1. alpha-quartz SiO2, S substitutional on O paired with a Si vacancy, charge -1, spin 1/2, about C1 symmetry, nucleus: S with 1 O at 1.63 Å and 1 Si at 2.26 Å, part of the defect and with the most spin: HSE06 (remark: this charge is never the stable one) quadrupole coupling eQVzz/h of ³³S -44.9 MHz, field-gradient asymmetry η 0.57, net spin on the atom (in its Voronoi cell) 0.563 electrons, net s spin on the atom (in its PAW sphere) 0.023 electrons, net p spin on the atom (in its PAW sphere) 0.367 electrons, net d spin on the atom (in its PAW sphere) 0.009 electrons
2. bare wurtzite ZnO(10-10), ordered monolayer of the thiol C11H24S (R-SH → RS* + H*, R = undecyl, H* on a surface anion), 1-molecule cell, 2.98 molecules/nm²: r²SCAN+rVV10 on rev-vdW-DF2 geometries (remark: not checked against measurements) reaction energy per molecule (from the uncoated surface and the gas, negative if favourable) -2.92 eV
3. GaN, interstitial Ir, charge +2, spin 1/2, about Cs symmetry, nucleus: Ga with 4 N at 1.89 to 2.12 Å and 1 Ir at 2.54 Å, 2.54 Å from the atom with the most spin: DD-PBE0 on HSE06 geometries (remark: this charge is never the stable one) quadrupole coupling eQVzz/h of ⁶⁹Ga 53.5 MHz, net spin on the atom (in its Voronoi cell) 0.003 electrons
4. Ru(0001)-p(2×2)-O (θ = 1/4, hcp sites), Si atom (bonded to H, and to O and 2 Ru of the surface) of intact adsorbed SiH2, adsorbed at an areal density of 0.99/nm²: r²SCAN ΔSCF on r²SCAN+rVV10 geometries (remark: not checked against measurements; a bond of the surface opens) core-level Si 2p3/2 binding-energy shift (relative to Si bonded to 2 H in gaseous SiH2, after adding the adsorbate-free surface's work function) -3.40 eV, initial-state part of the Si 2p3/2 shift (relative to Si bonded to 2 H in gaseous SiH2, after adding the adsorbate-free surface's work function) 0.46 eV, final-state (screening) part of the Si 2p3/2 shift (relative to Si bonded to 2 H in gaseous SiH2, after adding the adsorbate-free surface's work function) -3.86 eV
5. Re(0001) with 1.0 O per nm² on its terrace, etch step *Re + *O → ReO(g) (the Re is an adatom, and takes O from the terrace), 1.05 nm² cell: RPBE//r²SCAN+rVV10 (remark: not checked against measurements) reaction energy (to the adsorbed products, before desorption) 0.86 eV, reaction energy (to the adsorbed product in its lowest form found) 0.41 eV
6. Ge (Fd-3m) with O on 3.12% of the Ge sites (1.4×10²¹ cm⁻³), periodic array of neutral dopants, at the undoped r2SCAN lattice, site symmetry mm2: r2SCAN (remark: the host is distorted throughout the cell; another form is close in energy, and other methods may prefer it) mean linear lattice strain if the cell were freed -0.624 %, linear lattice strain per dopant density -4.57 Å³
7. pristine (-111) facet of m-HfO2, O atom (in C11H10Co2O5; bonded to C, and to Hf of the surface; one of 2 alike) of the adsorbed product of the step CCTBA → CO* + C11H10Co2O5* (CCTBA dissociates at its Co-C bond), adsorbed at an areal density of 0.76/nm²: r²SCAN ΔSCF on r²SCAN+rVV10 geometries (remark: not checked against measurements; the product may have lower forms; less sure, as electrons probably drifted into a level that the hole pulls down) core-level O 1s binding-energy shift (relative to O bonded to C in gaseous CCTBA) -0.53 eV, final-state (screening) part of the O 1s shift (relative to O bonded to C in gaseous CCTBA) -1.19 eV
8. amorphous indium-gallium oxide (1:2 In:Ga), O atom (bonded to 1 In and 3 Ga; 2.83 Å from the defect) at an O vacancy holding one H (charge +1; as H on metal; the missing O was bonded to 2 In and 1 Ga; nearest metals Ga at 1.9 Å, In at 2.7 Å, Ga at 3.0 Å, Ga at 3.2 Å and In at 3.2 Å): r2SCAN (remark: such values missed their lab check; a learned potential made the glass) quadrupole coupling C_Q of ¹⁷O -2.08 MHz, field-gradient asymmetry η 0.32
9. amorphous indium gallium zinc oxide with an atomic ratio of In:Ga:Zn = 3:2:1, In atom (bonded to 6 O; 3.16 Å from the defect) at an O vacancy (charge 0; the missing O was bonded to 1 Ga and 3 Zn; nearest metals Zn at 1.6 Å, Ga at 1.7 Å, Zn at 2.3 Å, Zn at 2.5 Å and In at 3.2 Å): HSE06 on r²SCAN geometries (remark: such values missed their lab check, which had only other elements; a learned potential made the glass) quadrupole coupling C_Q of ¹¹⁵In 206 MHz
10. near-interface V_O, amorphous Al2O3 on 1L WSe2, site with bonds to 3 Al in the amorphous Al2O3 layer, 2.1 Å from interface 2, EF at the top of the monolayer WSe2 valence band, with respect to O2 molecules: HSE06+D3(BJ) (remark: one site in one model; not checked against measurements) formation energy (charge +1) 7.42 eV, formation energy (charge 0) 7.02 eV
11. β-Si3N4, O substitutional on N paired with a N vacancy, N sites: CN = 3 to Si, d_avg = 1.73 Å, and CN = 3 to Si, d_avg = 1.74 Å, M = 1 μB (q = -1), 0 μB (q = -2): HISS (remark: such barriers missed their lab check, and real ones can be far lower) Marcus capture barrier (electron capture at charge -1) 0.17 eV
12. the reaction O2* → 2 O* on Ir(111) precovered with 2.5 Me-amd per nm², 1.61 nm² cell, Me-amd: N,N'-dimethylacetamidinate: harmonic transition-state theory on r²SCAN+rVV10//rev-vdW-DF2 (remark: the same calculation in rev-vdW-DF2 missed its lab check on clean surfaces' barriers) log10 of the backward rate constant in s⁻¹ (300 °C, per site at unit coverages) -8.2
13. α-quartz GeO2 (space group P3121), F substitutional on O paired with a Si substitutional on Ge, charge +1, C1 symmetry, local vibrational mode: the 2nd highest of 9: HSE06 at r²SCAN's lattice (remark: its lab check passed, but had no case like this; may lie within the host's longitudinal optical band) harmonic wavenumber 1058 cm-1
14. the aqueous cleavage of the Si-O bond of Si(OH)3-OAl(OH)2(H2O) (a cluster model of a silicate of Al) by acid hydrolysis with H3O⁺, 3 further explicit waters, etchant at 1 mol/L, associative path: ωB97M-V/SMD//B3LYP-D4 (remark: this method missed its lab check; the metal has fewer neighbors than in many solids, so may react far more easily than its film; the metal may hold too few waters; forms with a further bridge, which can be much lower, were left out) continuum solvation part of the Gibbs energy barrier at 25 °C -5.4 kJ/mol, zero-point part of the Gibbs energy barrier at 25 °C -10.6 kJ/mol, thermal enthalpy part of the Gibbs energy barrier at 25 °C -1.3 kJ/mol, entropic (-TΔS) part of the Gibbs energy barrier at 25 °C 0.8 kJ/mol
15. RuTi (space group Pm-3m), Ag diffusing by the vacancy mechanism, replacing titanium, with a titanium-site vacancy as its partner: PBEsol on r²SCAN geometries (remark: the same calculation in r2SCAN missed its lab check; may not be converged with the cell's size; an upper bound) activation energy of diffusion at a fixed vacancy concentration 3.05 eV
16. ordered Hf0.5Zr0.5O2 (space group Cmmm), As substitutional on O, occupying the 4g lattice site, which has 1 hafnium and 2 zirconium nearest neighbours at 2.10 Å on average: HSE06 (remark: an unsure finite-size correction; the carriers may be the host's own; a charge may not be stable; the host's gap may be too narrow; not checked against measurements) transition level above valence band (+7/+5) 0.39 eV, transition level below conduction band (+7/+5) 4.97 eV
17. initially bare α-Al2O3(0001), after replacing 5.1 O per nm² by 2 Br each, 1.37 nm² cell: rev-vdW-DF2//r²SCAN+rVV10 (remark: a rebuilt layer, which a real surface needn't reach) shift of the vacuum level from the unmodified surface (against the potential deep in the slab) 3.51 eV
18. 4H-SiC, C interstitial paired with a C interstitial, μ_tot(q = +2) = 0 μB, μ_tot(q = +1) = 1 μB: r2SCAN (remark: such values missed their lab check) emission width at 0 K (electron capture at charge +2) 0.51 eV
19. the reaction Si2H6* → 2 SiH3* on Si-terminated IrSi(011) (axes b < a < c) precovered with 5.1 F per nm², 1.57 nm² cell: RPBE//rev-vdW-DF2 (remark: only an estimate, as no saddle converged; further bonds break past the saddle) reverse activation barrier from the separately adsorbed products 2.74 eV
20. amorphous Ga-Zn oxide (Ga:Zn = 5:1), O atom (bonded to 3 Ga; to 2 Ga and 1 Zn without the defect; 2.59 Å from the defect) at interstitial H (charge -1; as H on metal; nearest metals Ga at 1.6 Å, Zn at 2.0 Å, Ga at 3.1 Å, Zn at 3.1 Å and Zn at 3.2 Å): r2SCAN (remark: such values missed their lab check; a learned potential made the glass; usually not the lowest form at this charge; includes a lasting rearrangement of the glass) quadrupole coupling C_Q of ¹⁷O 3.81 MHz, field-gradient asymmetry η 0.52
21. NiSi (MnP prototype), (011) twin boundary, B interstitial, area per solute atom of 0.66 nm²: RPBE (remark: not checked against measurements) Rice-Wang change in the work of separation per solute atom (negative if embrittling) (solute at its most stable site on either fracture surface) -1.00 eV
22. fluorinated bixbyite In2O3(111), with 3.4 F per nm², ligand transfer F* + Al(C2H5)3 → C2H5* + AlF(C2H5)2, which hands C2H5 to a top In atom (originally bonded to 3 O and 3 F), 1.78 nm² cell: r²SCAN+rVV10 C-In distance at the transition state (a bond that the reaction forms) 2.32 Å, Al-F distance at the transition state (a bond that the reaction forms) 1.78 Å, Al-C distance at the transition state (a bond that the reaction breaks) 2.31 Å, F-In distance at the transition state (a bond that the reaction breaks) 2.80 Å, lower bound on the transition state's imaginary frequency 66 cm-1
23. Mg,Mo co-doped antipolar orthorhombic Pbca HfO2 with 6.25% Mg and 6.25% Mo on the cation sites, fully relaxed, single Hf28Mg2Mo2O64 SQS: PBEsol (remark: not checked against measurements) shortest edge of the pseudocubic cell 4.972 Å, middle edge of the pseudocubic cell 5.037 Å, longest edge of the pseudocubic cell 5.198 Å
24. freestanding (111)-oriented HfO2 thin film 6 cation layers thick, cut from the ferroelectric orthorhombic Pca2_1 phase, c polar, 90 Å² 1×2 cell, 2 × (OH⁻ on the P+ surface, H⁺ on the P− surface), 2 Al replacing Hf in the outermost cation layer at P+, 1 oxygen vacancy per cell: r²SCAN+rVV10 (remark: not checked against measurements; includes a lasting rearrangement of the host) mean effective coordination number of Al 4.8, mean bond length of Al 1.863 Å, mean Bader charge of Al 2.50 e, shortest distance from Al to Al 3.41 Å, shortest distance from Al to O vacancy 2.39 Å, mean change in the bond vectors far from the dopants 0.01 Å